r2SCAN+rVV10 predicts that Ta(NMe2)5 adsorbed on bare α-quartz SiO2(0001), closed by siloxane bridges (coverage 0.70 per nm², intact) (remark: not checked against measurements) has an adsorption energy (negative if bound) of -0.66 eV. r2SCAN+rVV10 gives H2 adsorbed on Si(100)-(2×1), with one NH2 and one H on each dimer, and every NH2 on the same side of the row (coverage 0.85 per nm², intact) (remark: not checked against measurements) an adsorption energy (negative if bound) of -0.06 eV. rev-vdW-DF2//r2SCAN+rVV10 gives clean alpha-phase Al2O3(0001) substrate after SiI4 adsorption (coverage 0.73 per nm², intact) (remark: not checked against measurements; at best metastable, as a reacted form is lower in r2SCAN+rVV10) an adsorption energy (negative if bound) of -0.94 eV. HSE06-D3//r2SCAN+rVV10 gives CO adsorbed on hydroxylated monoclinic HfO2(001), with 7.6 bridging OH per nm² (coverage 0.95 per nm², intact) (remark: not checked against measurements) an adsorption energy (negative if bound) of -0.40 eV.